Calculations on MgZn5O6 [Cm] with SevenNet-l3i5 (machine-learned potential) yield a V/N of 12 Å3/atom.
Calculations on CoAgSi2 [Pmc21, #26] (-3% equibiaxial strain in (100)) with DFT (PBEsol) yield a lattice parameter a of 3.503 Å, a b-axis lattice constant of 5.910 Å, a unit-cell parameter c of 5.215 Å, a density ρ of 6.859 g/cm^3, an average nearest-neighbour interatomic distance of 2.299 Å and a shortest center-to-vertex distance in the Co coordination polyhedron of 2.225 Å.
Calculations on tantalum monocarbide (TaC) [P63/mmc, #194] with DFT (PBEsol) yield a lowest optical-branch frequency at the BZ center (negative for an imaginary mode) of 175.8 cm-1.
Calculations on ZrMoN2 [C2/m, #12] (-0.8% equibiaxial strain in (001)) with DFT (PBEsol) yield a distance from Mo to its farthest first-shell neighbor of 2.333 Å and an out-of-plane strain normal to (001) of 0.539 %.
With DFT-LDA, we obtain for titanium monosilicide (TiSi) [P4/nmm, #129] a theoretical band-gap energy of 0.0 eV. In the lab, TiSi (Pnma) shows a band gap of 0 eV (metallic, no gap).
With DFT (PBEsol), we obtain for sodium niobium oxide (NaNbO3) [R3c, #161] (remark: doubtful) a m_h* (harmonic average over directions) of 3.330 m₀.
Calculations on Hf4WSi5 [R-3m] (at 3 GPa) with r2SCAN meta-GGA yield a theoretical band-gap energy of 0.0 eV.
With DFT (PBEsol), we obtain for 8H-silicon carbide [P63mc, #186] (starting from P63mc structure 1) an E_f of -0.3 eV per atom. Experimentally, SiC (phase not stated) has a formation enthalpy of -15 kcal/mol (298 K).
With HSE06@PBE, we obtain for ZrGe3Si2N8 [C2, #5] (+3% equibiaxial strain in (001)) a theoretical direct band gap of 3.067 eV.
Calculations on Cd2SnZnO4 [Amm2, #38] with PBE+D3(BJ) yield an E_f of -1.1 eV per atom.
Calculations on GeSi4 [R3m, #160] (ε_[0001] = +1%, uniaxial) with SevenNet-0 (machine-learned potential) yield an E(ε) − E(0) of 0.795 meV/atom and a σ_uniaxial (tensile > 0) of 1.172 GPa.
Calculations on SnSiO4 [Cmmm, #65] (+3% equibiaxial strain in (010)) with MACE-MPA-0 (machine-learned potential) yield a V/N of 11 Å3/atom.
Calculations on Mo3ReTe8 [Pmm2] with DFT (PBEsol) (remark: doubtful: it includes the strain energy of another functional's geometry) yield an E_f of -0.2 eV per atom.
With HSE06@PBE, we obtain for Ge2Y2Te5 [P-3m1] a theoretical direct band gap of 1.347 eV.
With DFT (PBE), we obtain for Ga2AlPAs2 [P3m1, #156] a C13 of 31.09 GPa, a C33 of 141.3 GPa and a C44 of 38.25 GPa.
Calculations on ZrTiVSi3 [Amm2] (+1.5% shear strain between [001] and [010]) with DFT (PBE) yield an average DOS within approximately ±0.2 eV of the Fermi level of 0.476 states/eV per atom.